Simulation summary

Within MACE-MPA-0 (machine-learned potential), AuCuSn (No. 139) is found to have a lowest optical phonon at the zone centre (negative if imaginary) of 25.54 cm⁻¹. Within r2SCAN, O6SbScSr2 (No. 87) (biaxially strained by +0.8% in the (110) plane) is found to have a lowest optical phonon at the zone centre (negative if imaginary) of -44.61 cm⁻¹, a mean electronic relative permittivity of 3.902 and a long-wavelength refractive index (mean over directions) of 1.975. Within MACE-MPA-0 (machine-learned potential), VSe (vanadium monoselenide) (No. 194) (+2% strain along [0001], no Poisson relaxation) (remark: not the ground state) is found to have a lowest optical phonon at the zone centre (negative if imaginary) of 153.3 cm⁻¹. Within PET-OMAD-S (machine-learned potential), Ti5Ir (Cmmm) is found to have a lowest optical phonon at the zone centre (negative if imaginary) of 89.16 cm⁻¹. ordered In0.25Al0.75P0.5Sb0.5 (No. 8) (+0.75% shear deformation between [010] and [001]) was studied in PBEsol, where its lowest optical phonon at the zone centre (negative if imaginary) equals 41.58 cm⁻¹. FeNb2PtSn2 (No. 122) ((100) in-plane biaxial strain of +3%, no out-of-plane cell relaxation) was studied in HSE06, where its lowest optical phonon at the zone centre (negative if imaginary) equals 78.64 cm⁻¹. Al2Te5 (No. 36) ((001) in-plane biaxial strain of +2%, no out-of-plane cell relaxation) was studied in rVV10, where its lowest optical phonon at the zone centre (negative if imaginary) equals 16.88 cm⁻¹. Within SevenNet-l3i5 (machine-learned potential), Al2FeRh3 (No. 123) (+3% strain along [100], no Poisson relaxation) is found to have a lowest optical phonon at the zone centre (negative if imaginary) of 75.68 cm⁻¹. AuC2CuV4 (No. 187) was studied in PET-MAD-S 1.6 (machine-learned potential), where its lowest optical phonon at the zone centre (negative if imaginary) equals 68.49 cm⁻¹. Within PBEsol, BCo2In2La (No. 123) is found to have a lowest optical phonon at the zone centre (negative if imaginary) of 91.61 cm⁻¹. Within PBEsol, HfO2 (Pca21) is found to have a lowest optical phonon at the zone centre (negative if imaginary) of 123.2 cm⁻¹, a mean lattice thermal conductivity at 300 K of 11.94 W/(m K) and a mean lattice thermal conductivity at 300 K with a single isotope of each element of 11.98 W/(m K). When HfO2 (monoclinic, P21/c) is measured, the thermal conductivity is 1.14 W/(m K). AsGaGe (No. 166) was studied in PBEsol, where its lowest optical phonon at the zone centre (negative if imaginary) equals 45.83 cm⁻¹.